Computed values

Crystal & Symmetry & Case & Method & Result \\
\hline
tetragonal F$_{8}$LuNp & P422, tetragonal & - & r2SCAN meta-GGA & V/N 12.5 Å³/atom \\
orthorhombic F$_{8}$SnZr & Cmmm, orthorhombic & - & r²SCAN+rVV10 & heat of formation -3.31 eV atom⁻¹ \\
TaMoO4 & P-1 & - & r2SCAN meta-GGA & V/N 11.5 Å³/atom \\
Na2PtSb2 & Cmcm & no spin & DFT (PBE) & heat of formation -0.39 eV atom⁻¹ \\
orthorhombic Al$_{2}$Ba$_{3}$Ge$_{2}$ & Immm, orthorhombic & - & DFT (PBE) & heat of formation -0.49 eV atom⁻¹ \\
TiP2S6 & R3 & - & r2SCAN meta-GGA & mass density 2.38 g/cm3; energy relative to competing phases 21 meV atom⁻¹; cohesion energy 3.92 eV atom⁻¹ \\
tetragonal CaLu$_{3}$N$_{3}$O & P4/mmm, tetragonal & - & r2SCAN meta-GGA & mass density 9.63 g/cm3; energy relative to competing phases 38 meV atom⁻¹; cohesion energy 6.35 eV atom⁻¹ \\
trigonal Au$_{3}$Cs$_{2}$Rb & P$\bar{3}$m1, trigonal & - & r2SCAN meta-GGA & V/N 37.6 Å³/atom \\
BeCN2 & Fdd2 & - & r2SCAN meta-GGA & calculated bandgap energy 5.54 eV \\
trigonal MgO$_{6}$SnTi$_{2}$ & P$\bar{3}$, trigonal & - & r²SCAN+rVV10 & V/N 12.7 Å³/atom \\
tetragonal AlMn$_{2}$Pt$_{2}$ & I4/mmm, tetragonal & - & r2SCAN meta-GGA & total magnetic moment per atom 0.00 μ_B/atom \\
hexagonal B$_{4}$Ir$_{3}$Rh & P6$_{3}$/mmc, hexagonal & - & r2SCAN meta-GGA & V/N 10.3 Å³/atom \\